Calculated properties

Within DFT (r2SCAN), Nb6Si2CN3 (space group Amm2) (remark: doubtful: the cell and its end members may not have kept one structure) is found to have a ΔE_mix vs. Amm2 Nb₂CN and Amm2 Nb₂SiN of 164.9 meV/atom.